Calculated properties

acid-hydrolytic rupture of the Si–N linkage of Si(NH2)2(OH)-NH2 (a molecular model of silicon nitride) by H3O⁺ in aqueous media, plus 3 explicit H2O, etchant conc. 1 M, proceeding associatively
functional: r2SCAN-D4/SMD//B3LYP-D4
remark: this method missed its lab check
relative Gibbs energy of the adduct INT2 (25 °C, separated reactants as zero): -16.2 kJ mol⁻¹
relative free energy ΔG of the adduct INT3 at 25 °C with the separated reactants as reference: -90.3 kJ mol⁻¹
free energy of the Si–N bond-breaking transition state TS4 relative to the isolated reactants at 25 °C: -56.1 kJ mol⁻¹

reaction of HCl with In(OH)2(H2O)–SbH2 (model compound for InSb) that cleaves the In–Sb linkage in aqueous solution, with 3 extra waters treated explicitly, 1 mol L⁻¹ preassembled etchant, metal first coordinates the incoming group
functional: r2SCAN-D4/SMD//B3LYP-D4
remark: this method missed its lab check; includes the metal's uptake of water; the metal may hold too few waters
G_rel of intermediate 2 after coordination of a new non-water ligand to the metal and before bond cleavage (25 °C, reference: separated reactants): 1.6 kJ mol⁻¹